1. YZn2Al2 (I4/mmm): WC volume 17.9 Å³/atom
2. BaMgPH (P6₃mc), -1% biaxial strain in the (0001) plane: GGA-PBEsol volume 22.1 Å³/atom
3. MgZr₂Ge (P4/mmm): PET-MAD-S 1.6 (machine-learned potential) volume 19.6 Å³/atom
4. Li₂PbGeSe₄ (I4̄2m): GGA-PBEsol volume 23.1 Å³/atom
5. Mg₂Pd₃Sb (P3̄m1): r²SCAN volume 16.6 Å³/atom
6. MgYNi₂Si₂ (P3̄m1): GGA-PBEsol volume 15.3 Å³/atom
7. Mg₄ZnSe₅ (R3m): GGA-PBEsol volume 25.4 Å³/atom
8. InAl2N3 (P3m1), -1.5% uniaxial strain along [0001]: r²SCAN volume 12.0 Å³/atom